DFT results

* rhombohedral Eu<sub>2</sub>NBr (R-3m): DFT-r2SCAN density 7.35 g cm⁻³, ΔE vs. competing phases -90 meV/atom, cohesive energy 4.23 eV/atom, DOS at the Fermi level 0.58 per eV per atom
* Be2SiF8 (P-3m1): r2SCAN+rVV10 mean atomic volume 9.1 Å³/atom